Computed values

Task: estimate the r2SCAN result for YTi2Pt2 intermetallic [I4/mmm].
Answer: ε″ (interband, 0.5 eV) 29, ε″ (interband, 0.75 eV) 32, ε″ (interband, 1 eV) 24, ε″ (interband, 1.25 eV) 23, ε″ (interband, 1.5 eV) 19 and ε″ (interband, 2 eV) 20

Task: estimate the r2SCAN result for Cu7Zn2Al2 intermetallic [Imm2].
Answer: ε″ (interband, 0.5 eV) 70, ε″ (interband, 0.75 eV) 47, ε″ (interband, 1 eV) 32, ε″ (interband, 1.25 eV) 24, ε″ (interband, 1.5 eV) 17 and ε″ (interband, 2 eV) 14

Task: estimate the r2SCAN result for ZrNi intermetallic [Pnma].
Answer: ε″ (interband, 3 eV) 17 and ε″ (interband, 5 eV) 9.0

Task: estimate the r2SCAN result for TiCuAg [P4/nmm].
Answer: ε″ (interband, 3 eV) 12 and ε″ (interband, 5 eV) 6.1

Q: What does r2SCAN give for ScZrRuPd intermetallic [F-43m]?
A: The ε″ (interband, 0.5 eV) is 37, the ε″ (interband, 0.75 eV) is 30, the ε″ (interband, 1 eV) is 41, the ε″ (interband, 1.25 eV) is 27, the ε″ (interband, 1.5 eV) is 22 and the ε″ (interband, 2 eV) is 13.

Q: What does r2SCAN give for MgPt7Sb2 [I4/mmm]?
A: The ε″ (interband, 0.5 eV) is 47, the ε″ (interband, 0.75 eV) is 43, the ε″ (interband, 1 eV) is 41, the ε″ (interband, 1.25 eV) is 26, the ε″ (interband, 1.5 eV) is 27 and the ε″ (interband, 2 eV) is 25.

Q: What does r2SCAN give for ordered Mg1.5Zn1.5Ag [Pmmm]?
A: The ε″ (interband, 3 eV) is 7.2 and the ε″ (interband, 5 eV) is 1.7.

Q: What does r2SCAN give for Ni2ZnGa intermetallic [Fm-3m]?
A: The ε″ (interband, 0.5 eV) is 11, the ε″ (interband, 0.75 eV) is 4.9, the ε″ (interband, 1 eV) is 6.2, the ε″ (interband, 1.25 eV) is 8.5, the ε″ (interband, 1.5 eV) is 11 and the ε″ (interband, 2 eV) is 9.3.

Task: estimate the r2SCAN result for calcium iridium gallium silicide (Ca2Ir4GaSi3) [P-4m2].
Answer: ε″ (interband, 3 eV) 11 and ε″ (interband, 5 eV) 5.9

Task: estimate the r2SCAN result for BaIn2Sn intermetallic [P2_1/m].
Answer: ε″ (interband, 3 eV) 15 and ε″ (interband, 5 eV) 4.7

Task: estimate the r2SCAN result for La2RuIrP2O2 [P-4m2].
Answer: ε″ (interband, 0.5 eV) 0.02, ε″ (interband, 0.75 eV) 0.00, ε″ (interband, 1 eV) 0.56, ε″ (interband, 1.25 eV) 3.2, ε″ (interband, 1.5 eV) 6.6 and ε″ (interband, 2 eV) 11

Task: estimate the r2SCAN result for V4Mn5Ru intermetallic [P4/mmm].
Answer: ε″ (interband, 0.5 eV) 55, ε″ (interband, 0.75 eV) 37, ε″ (interband, 1 eV) 23, ε″ (interband, 1.25 eV) 17, ε″ (interband, 1.5 eV) 23 and ε″ (interband, 2 eV) 22

Task: estimate the r2SCAN result for SrNi2Sn [P63/mmc].
Answer: ε″ (interband, 0.5 eV) 3.3, ε″ (interband, 0.75 eV) 3.8, ε″ (interband, 1 eV) 6.1, ε″ (interband, 1.25 eV) 16, ε″ (interband, 1.5 eV) 12 and ε″ (interband, 2 eV) 10

Q: What does r2SCAN give for lanthanum iridium copper germanide (La2Ir3CuGe4) [P-4m2]?
A: The ε″ (interband, 0.5 eV) is 67, the ε″ (interband, 0.75 eV) is 69, the ε″ (interband, 1 eV) is 43, the ε″ (interband, 1.25 eV) is 29, the ε″ (interband, 1.5 eV) is 20 and the ε″ (interband, 2 eV) is 12.

Task: estimate the r2SCAN result for Ca8Au2Al intermetallic [C2/m].
Answer: ε″ (interband, 0.5 eV) 75, ε″ (interband, 0.75 eV) 55, ε″ (interband, 1 eV) 37, ε″ (interband, 1.25 eV) 26, ε″ (interband, 1.5 eV) 18 and ε″ (interband, 2 eV) 9.6

Task: estimate the r2SCAN result for Hf3CP [Cmcm].
Answer: ε″ (interband, 3 eV) 13 and ε″ (interband, 5 eV) 8.8

Q: What does r2SCAN give for TiRu4Al3 intermetallic [I4/mmm]?
A: The ε″ (interband, 0.5 eV) is 53, the ε″ (interband, 0.75 eV) is 29, the ε″ (interband, 1 eV) is 19, the ε″ (interband, 1.25 eV) is 14, the ε″ (interband, 1.5 eV) is 13 and the ε″ (interband, 2 eV) is 9.6.

Task: estimate the r2SCAN+rVV10 result for YCoB [P4/nmm].
Answer: ε″ (interband, 0.5 eV) 14, ε″ (interband, 0.75 eV) 18, ε″ (interband, 1 eV) 19, ε″ (interband, 1.25 eV) 25, ε″ (interband, 1.5 eV) 19 and ε″ (interband, 2 eV) 13

Task: estimate the r2SCAN result for praseodymium nickel boride (Pr2Ni5B4) [C2/m].
Answer: ε″ (interband, 0.5 eV) 42, ε″ (interband, 0.75 eV) 39, ε″ (interband, 1 eV) 33, ε″ (interband, 1.25 eV) 31, ε″ (interband, 1.5 eV) 25 and ε″ (interband, 2 eV) 16

Q: What does r2SCAN give for YMg2Au3 intermetallic [P-3m1]?
A: The ε″ (interband, 0.5 eV) is 137, the ε″ (interband, 0.75 eV) is 57, the ε″ (interband, 1 eV) is 39, the ε″ (interband, 1.25 eV) is 27, the ε″ (interband, 1.5 eV) is 17 and the ε″ (interband, 2 eV) is 8.4.

Task: estimate the r2SCAN result for Y3Pd2Ag2 intermetallic [Cmmm].
Answer: ε″ (interband, 3 eV) 9.5 and ε″ (interband, 5 eV) 5.9

Q: What does r2SCAN give for LaIrPtIn5 [Imm2]?
A: The ε″ (interband, 0.5 eV) is 35, the ε″ (interband, 0.75 eV) is 41, the ε″ (interband, 1 eV) is 38, the ε″ (interband, 1.25 eV) is 34, the ε″ (interband, 1.5 eV) is 27 and the ε″ (interband, 2 eV) is 20.

Q: What does r2SCAN give for Y4RuAg intermetallic [F-43m]?
A: The ε″ (interband, 0.5 eV) is 59, the ε″ (interband, 0.75 eV) is 34, the ε″ (interband, 1 eV) is 38, the ε″ (interband, 1.25 eV) is 30, the ε″ (interband, 1.5 eV) is 24 and the ε″ (interband, 2 eV) is 24.

Q: What does r2SCAN give for BaCaLa2Ir [P4/mmm]?
A: The ε″ (interband, 0.5 eV) is 44, the ε″ (interband, 0.75 eV) is 32, the ε″ (interband, 1 eV) is 23, the ε″ (interband, 1.25 eV) is 20, the ε″ (interband, 1.5 eV) is 16 and the ε″ (interband, 2 eV) is 16.

Q: What does r2SCAN give for Ca2RhGa3 intermetallic [P6_3/mmc]?
A: The ε″ (interband, 3 eV) is 10 and the ε″ (interband, 5 eV) is 5.8.

Task: estimate the r2SCAN result for Pt3Zn5 intermetallic [Cmmm].
Answer: ε″ (interband, 3 eV) 12 and ε″ (interband, 5 eV) 8.5

Q: What does r2SCAN give for strontium palladium arsenide (SrPd5As2) [Immm]?
A: The ε″ (interband, 3 eV) is 9.3 and the ε″ (interband, 5 eV) is 5.1.

Task: estimate the r2SCAN result for Nb6AlSn intermetallic [Pm-3].
Answer: ε″ (interband, 0.5 eV) 88, ε″ (interband, 0.75 eV) 54, ε″ (interband, 1 eV) 38, ε″ (interband, 1.25 eV) 38, ε″ (interband, 1.5 eV) 31 and ε″ (interband, 2 eV) 26

Task: estimate the r2SCAN result for SrZnGa intermetallic [C2/m].
Answer: ε″ (interband, 3 eV) 13 and ε″ (interband, 5 eV) 3.8

Q: What does r2SCAN give for CaY2Al [P4/mmm]?
A: The ε″ (interband, 3 eV) is 8.6 and the ε″ (interband, 5 eV) is 4.2.

Task: estimate the r2SCAN result for In2Ga7Sn intermetallic [Cmmm].
Answer: ε″ (interband, 0.5 eV) 161, ε″ (interband, 0.75 eV) 122, ε″ (interband, 1 eV) 92, ε″ (interband, 1.25 eV) 63, ε″ (interband, 1.5 eV) 50 and ε″ (interband, 2 eV) 27

Task: estimate the r2SCAN result for Nb5Ru6Au intermetallic [Immm].
Answer: ε″ (interband, 3 eV) 32 and ε″ (interband, 5 eV) 13